formula; symmetry; method; result
Pd2 Pt1 Zn3 Zr3; #189; r2SCAN; density of states at the Fermi level 0.57 per eV per atom
Al2 Au8 Cu3; #12; r2SCAN; "zz component of the Al electric-field-gradient tensor in its principal axis system -1.22 ×10²¹ V/m²; EFG asymmetry parameter η at the Al site 0.09; magnitude of C_Q(Al) 4.33 MHz; highest ν_NQR(Al) 1.30 MHz"
C₉H₁₄N₂O₇; #4; HSE06; calculated electronic band gap 4.75 eV
Ba2MgSb2; Cmc21; r2SCAN+rVV10; "zz component of the Mg electric-field-gradient tensor in its principal axis system -0.76 ×10²¹ V/m²; EFG asymmetry parameter η at the Mg site 0.63; magnitude of C_Q(Mg) 3.63 MHz; highest ν_NQR(Mg) 1.02 MHz"